Simulation summary

Within DFT (r2SCAN), LaNiCN (space group P4/nmm, #129) is found to have a C–N nearest-neighbor distance of 1.39 Å, a Ni–C nearest-neighbor distance of 2.16 Å and a La–N nearest-neighbor distance of 2.58 Å.
EuCo₂Si₂ (space group I4/mmm, #139) was studied in DFT (r2SCAN), where its resistivity–mean free path product along the worst axis equals 18.4 ×10⁻¹⁶ Ω m² and its current spin polarization equals -15 %.
Within hybrid DFT (HSE06), Pb2VO(SeO3)3 (space group P21/c) is found to have a calculated bandgap of 3.57 eV.
SrCa3F8 (space group Pm-3m) was studied in DFT (r2SCAN), where its electron DOS effective mass equals 0.58 m_e, its N_c at 300 K equals 1.1e+19 cm^-3, its energy offset of the second conduction band from the first equals 0.70 eV, its valence-band hole effective mass equals 2.9 m_e, its hole DOS effective mass equals 5.9 m_e and its hole effective density of states (Nv) at 300 K equals 3.6e+20 cm^-3.
Y₃Au₄Ge₂Si₂ (space group Immm, #71) was studied in DFT (r2SCAN), where its number of 4d electrons per yttrium atom in filled states equals 2.2, its yttrium 4d band centre (filled states only, Fermi level at zero) equals -3.04 eV, its number of 5d electrons per gold atom in filled states equals 9.6, its gold 5d band centre (filled states only, Fermi level at zero) equals -5.65 eV, its number of 4s electrons per germanium atom in filled states equals 1.4 and its germanium 4s band centre (filled states only, Fermi level at zero) equals -9.28 eV.
Within DFT (r2SCAN), Sc₃RuIn (space group Fmmm, #69) is found to have a mean atoms-in-molecules (AIM) basin volume for Sc of 13.2 Å³, a mean atoms-in-molecules (AIM) basin volume for Ru of 31.5 Å³ and a mean atoms-in-molecules (AIM) basin volume for In of 35.4 Å³.
Within r2SCAN+U, CsMn2P6O18 (space group P-1) is found to have an electron DOS effective mass of 10 m_e, a N_c at 300 K of 7.9e+20 cm^-3, a splitting between the lowest CB and the next like-spin CB of 2.24 eV, a hole DOS effective mass of 18 m_e, a hole effective density of states (Nv) at 300 K of 1.9e+21 cm^-3 and a valence-band separation E_v1 − E_v2 within the VBM spin channel of 0.32 eV.
Within DFT (r2SCAN), Pd9CuAl2 (space group P4/mmm) is found to have a N_4d(E_F) of Pd in states/(eV·Pd atom) of 0.94, a N_3d(E_F) of Cu in states/(eV·Cu atom) of 0.34 and a N_3p(E_F) of Al in states/(eV·Al atom) of 0.16.